DFT results

crystal & space group & system & method & remark & result & experiment \\
\hline
FeIr$_3$ & Cmcm, No. 63 & +2% biaxial strain parallel to (001) & N12 & - & magnetic moment per atom 0.0 μB/atom & - \\
As$_4$Ca$_2$Co$_3$ & P4mm, No. 99 & - & LDA & - & magnetic moment per atom 0.1 μB/atom & - \\
wurtzite MgTe & P63mc & -4.5% uniaxial strain along [11-20], other dimensions held & LDA & - & computed energy gap 2.1 eV & unstrained MgTe (β, wurtzite, P63mc): band gap = 3.49 eV (direct) \\
C$_4$H$_{10}$Br$_2$CuN$_{10}$ & P$\bar{1}$, No. 2 & at 8 GPa & PBEsol+SOC & - & magnetic moment per atom 0.0 μB/atom & - \\
C10H10Br2N2 & P-1 & at 3 GPa & rVV10 & - & computed energy gap 0.8 eV & - \\
AsIn$_6$P$_3$Sb$_2$ & P3m1, No. 156 & uniaxially strained by +1% along [0001] & M06-HF & - & computed energy gap 4.1 eV & - \\
CaHf$_2$O$_6$Sr & P4/mmm, No. 123 & - & PBE0@PBE & - & computed energy gap 6.3 eV & - \\
BiGeSe & C2/m, No. 12 & at the lattice parameters of GeSbSe & r2SCAN+D3(BJ) & - & mean density of states in a window of roughly ±0.2 eV centred on E$_F$ 0.065 states/eV per atom & - \\
Ag$_5$Co$_2$Ru$_3$ & R$\bar{3}$m, No. 166 & - & PBEsol & - & volume per atom 15 Å3/atom & - \\
Al$_2$Ca$_3$S$_5$Se & R3, No. 146 & - & SevenNet-l3i5 (machine-learned potential) & - & C$_{11}$ 22.01 GPa; C$_{12}$ 26.44 GPa; C$_{13}$ 11.93 GPa; C$_{33}$ 54.94 GPa; C$_{44}$ -1.17 GPa & - \\
H4NI & P4/nmm & - & r2SCAN+D3(BJ) & - & shear modulus (VRH average) 8.61 GPa; modulus of elasticity (Hill average) 21.41 GPa; C$_{11}$ 25.67 GPa; C$_{12}$ 14.10 GPa; C$_{13}$ 5.22 GPa & - \\
Co$_3$Mo$_2$Si Laves phase & - & - & r2SCAN & - & volume per atom 12 Å3/atom & - \\
I$_3$N$_3$U$_2$ & Pm, No. 6 & - & LDA+U & doubtful & mean density of states in a window of roughly ±0.2 eV centred on E$_F$ 0.447 states/eV per atom; spin polarization ratio near the Fermi energy 26.92 % & - \\
wurtzite ZnO & P63mc & +0.75% shear strain between [11-20] and [1-100] & TASK & - & m$_h$* (harmonic average over directions) 0.744 m₀ & unstrained ZnO (wurtzite, P63mc): hole mass = 0.59 m_e \\
Cd$_4$Ge$_2$La$_2$Ni & I4/mmm, No. 139 & at the lattice parameters of La$_2$NiAl$_4$Ge$_2$ & PBEsol & - & mean density of states in a window of roughly ±0.2 eV centred on E$_F$ 0.456 states/eV per atom & - \\
Au$_3$NaTe$_4$Zr & P$\bar{4}$2m, No. 111 & -2.4% biaxial strain parallel to (100) & DD-r2SCANH & - & computed energy gap 1.5 eV & - \\